Computed values

formula  space group  case  method  remark  result
orthorhombic MgCo2O4  No. 59  -  LDA  doubtful  hole eff. mass (directional harmonic avg.) 2.997 m_0
rhombohedral Ti2Nb3N5  No. 166  +1% biaxial strain in the (11-20) plane  PBE  -  a-axis lattice constant 3.079 Å; unit-cell parameter c 38.50 Å; ρ 7.069 g/cm^3; mean nearest-neighbor separation 2.160 Å; shortest N–X distance (X in the first shell) 2.117 Å; longest N–X distance (X = first-shell neighbor) 2.236 Å
hexagonal AuInO2  No. 194  +1.2% uniaxial strain along [11-20]  PBEsol  -  computed band gap 0.0 eV
monoclinic Zr3TiN2  No. 6  -2.4% biaxial strain in the (010) plane  PBEsol  -  a-axis lattice constant 5.151 Å; b-axis lattice constant 3.260 Å; unit-cell parameter c 10.23 Å; ρ 6.758 g/cm^3; mean nearest-neighbor separation 2.127 Å; shortest Ti–X distance (X in the first shell) 2.035 Å
rhombohedral Pb4SnSe5  No. 166  +1% biaxial strain in the (0001) plane, other dimensions held  GFN1-xTB (tight binding)  -  elastic strain energy 3.269 meV/atom; direction-averaged in-plane stress σip (positive for tension) 2.028 GPa
trigonal Ti3Nb3C4  No. 164  at 10 GPa  MACE-MPA-0 (machine-learned potential)  -  volume 12 Å3/atom
tetragonal Sc2TaNbO8  No. 82  -3% biaxial strain in the (001) plane  PBEsol  -  average electron effective mass 3.49 m_0
orthorhombic PbZrO3  No. 38  -1.6% biaxial strain in the (010) plane  PBEsol  -  average electron effective mass 0.33 m_0
trigonal Sc2InGaSe6  No. 164  -  r²SCAN  -  lowest ω_opt(Γ) (< 0 if imaginary) -47.67 cm-1
orthorhombic Cs2ZrPAs  No. 71  -  PBEsol  doubtful: it relaxed to a cell whose proportions differ from the given one's by over 8%  E_f -0.3 eV/atom
trigonal Hg2STe  No. 156  +1% biaxial strain in the (0001) plane  PET-MAD-S 1.6 (machine-learned potential)  -  elastic strain energy 1.341 meV/atom; direction-averaged in-plane stress σip (positive for tension) 0.686 GPa
In2GaAlN4  Aem2  -  HSE06@PBE  -  computed band gap 1.8 eV